First-principles data

trigonal SrPbMg₂O₂S₂ (P3m1) by HSE03 => computed direct band gap 3.827 eV
CuGaSe2 (P-4m2) by HISS => computed direct band gap 1.500 eV [experiment: CuGaSe2 (I-42d): band gap = 1.6 eV]
BeZnTe$_2$ (P$\bar{4}$m2), uniaxial strain ε = -0.8% along [110] by HSE => computed direct band gap 2.816 eV
MgHg2Te3 (Imm2), at 2 GPa by GW (G0W0 from HSE06) => computed direct band gap 1.400 eV
ZnAl$_2$SnO$_6$ (P$\bar{3}$m1), +2.4% (0001) biaxial strain by HSE06+D3(BJ) => computed direct band gap 0.357 eV
ordered Ba$_{0.25}$Sr$_{0.75}$O (Pm$\bar{3}$m), +2% (001) biaxial strain by HISS => computed direct band gap 4.409 eV, energy relative to the unstrained structure 7.937 meV atom⁻¹, average in-plane stress (σ$_{xx}$ + σ$_{yy}$)/2 (tensile > 0) 3.349 GPa
KCa$_2$InCl$_6$ (R3), with the lattice vectors of KCa$_2$InBr$_6$ by MS2 => computed direct band gap 4.361 eV
A-type yttrium sesquioxide (P$\bar{3}$m1) by M06-SX => computed direct band gap 6.348 eV [experiment: Y2O3 (cubic, Ia-3): band gap = 5.6 eV]